DFT results

At the vdW-DF-C09 level, VAu5Ag2 (space group I4/mmm) shows a density of states within about 0.2 eV of the Fermi level of 0.692 states/eV per atom, a spin polarisation near the Fermi level of 53.72 % and a largest spin moment on one atom of 2.219 μB. According to PBEsol+SOC, tetragonal CaFeCoC$_2$ (space group I$\bar{4}$m2) has a density of states within about 0.2 eV of the Fermi level of 0.420 states/eV per atom. At the SOGGA11 level, monoclinic Ni$_3$Ag$_7$ (space group C2/m) (remark: doubtful: the average over energy may be far from the value at the Fermi level itself, and can even change the other way) shows a density of states within about 0.2 eV of the Fermi level of 0.774 states/eV per atom. According to DFT (PBEsol), LaY4Ga5 (space group P4/mmm) has a density of states within about 0.2 eV of the Fermi level of 0.423 states/eV per atom. At the LDA (VWN) level, tetragonal Ir$_4$Cu$_3$Al (space group I4/mmm) shows a density of states within about 0.2 eV of the Fermi level of 1.347 states/eV per atom. At the WC level, BaIrIn2 (space group Cmcm) (at 2 GPa) shows a density of states within about 0.2 eV of the Fermi level of 0.486 states/eV per atom. At the DFT (PBEsol) level, DyCuPb (space group F-43m) shows a density of states within about 0.2 eV of the Fermi level of 2.810 states/eV per atom, a mean Fermi velocity of 0.510 10⁵ m/s, a spin polarisation near the Fermi level of -93.05 %, a shear modulus (Hill average) of 31.83 GPa, a Young's modulus (Hill average) of 82.31 GPa and an elastic constant C11 of 123.4 GPa. At the DFT (r2SCAN) level, cubic Cd$_6$SnSiNF (space group F$\bar{4}$3m) (remark: doubtful) shows a density of states within about 0.2 eV of the Fermi level of 0.298 states/eV per atom. According to hybrid DFT (HSE06), tetragonal Fe$_2$Co$_5$Ni (space group I4/mmm) (remark: doubtful: the cells may be in different spin or electronic states, so their differences needn't come from the stated change) has a density of states within about 0.2 eV of the Fermi level of 0.301 states/eV per atom, a spin polarisation near the Fermi level of -32.59 % and a largest spin moment on one atom of 3.248 μB. At the DFT (r2SCAN) level, Mo3RuCN (space group Imm2) (-1% uniaxial strain along [100]) (remark: doubtful: the average over energy may be far from the value at the Fermi level itself, and can even change the other way) shows a density of states within about 0.2 eV of the Fermi level of 0.634 states/eV per atom. According to HISS+SOC, tetragonal TaRh$_2$Al$_5$ (space group I4/mmm) (at 6 GPa) has a density of states within about 0.2 eV of the Fermi level of 0.117 states/eV per atom. According to DFT (PBEsol), hexagonal FeCo$_4$Ni (space group P6/mmm) has a density of states within about 0.2 eV of the Fermi level of 0.877 states/eV per atom, a spin polarisation near the Fermi level of -59.10 %, a largest spin moment on one atom of 2.518 μB, an orbital moment of the most magnetic element of 0.049 μB, a shear modulus (Hill average) of 86.10 GPa and a Young's modulus (Hill average) of 229.2 GPa.